First-principles data

Crystal	Symmetry	Case	Theory	Remark	ΔE_sub [eV]
Y₄O	Pm3̄m	N at the O position, 1 in 8	HSE06	doubtful: it includes the strain energy of another functional's geometry	2.73
B20 RuGe	P213	Se substituting for Ru, 1 in 16	BLYP	doubtful: it includes the strain energy of another functional's geometry	2.71
Pb₇HgTe₈	Pmmm	Se at the Te position (site 1 of 5), 1 in 16	r2SCAN	-	-0.25
SrFe₂P₄	I4/mmm	S at the P position, 1 in 16	SG4	doubtful: it includes the strain energy of another functional's geometry	0.27